DFT results

In3 Tm5 (P63/mcm) / r2SCAN meta-GGA / unscreened Drude plasma frequency ħω_p: 1.86 eV / lowest principal unscreened plasma frequency: 1.80 eV / first (lowest) plasmon energy: 12.84 eV / plasmonic quality factor −ε_1/ε_2 at 633 nm: 0.11 / absorptance averaged over the solar spectrum in the opaque limit: 45 % / light transmittance τ_v of a 10 nm layer: 30 %
B1 Be2 F1 O3 (R-3c) / r2SCAN meta-GGA / mean Bader charge on beryllium atoms: 1.77 e / mean Bader charge on boron atoms: 2.43 e / mean Bader charge on oxygen atoms: -1.69 e / mean Bader charge on fluorine atoms: -0.91 e
Sr3Fe2ScO9 (P-3m1) / r2SCAN+U / plasma energy: 2.22 eV / rms electron group velocity at E_F: 3.88 ×10⁵ m/s / ρ·λ: 41.1 ×10⁻¹⁶ Ω m² / lowest plasma frequency ω_p: 2.20 eV / plasma frequency along the direction where it is highest: 2.23 eV / electrical resistivity times electron mean free path (ρ·λ) for transport along the best axis: 40.7 ×10⁻¹⁶ Ω m²
AgPbMgCl5 (C2/c) / r2SCAN+rVV10 / barycentre of the filled part of the Cl 3p band referenced to the valence band edge E_v: -2.71 eV
La1 Ru1 Sc1 (P4/nmm) / r2SCAN meta-GGA / Ru 4d PDOS per atom integrated over occupied states: 7.5 / occupied Ru 4d band center relative to the Fermi level: -2.14 eV
Cu1 Ra1 Sc1 Se3 (Cmcm) / r2SCAN+rVV10 / E_form: -1.71 eV/atom
Bi1 Cu1 La2 Se5 (Cmc21) / r2SCAN+rVV10 / ratio of bulk modulus to shear modulus: 2.20 / longitudinal speed of sound: 4.04 km s⁻¹ / speed of sound (transverse waves): 2.15 km s⁻¹ / average speed of sound: 2.40 km s⁻¹ / Debye temperature: 244 K / minimum lattice thermal conductivity κ_min: 0.54 W/(m K)
Fe1 Ru1 Sc1 Zr1 (F-43m) / r2SCAN meta-GGA / optical absorption per unit volume of a small spherical particle in water between 400 and 700 nm: 10 μm²/μm³ / optical absorption per unit volume of a small spherical particle in water between 700 and 1350 nm: 5.7 μm²/μm³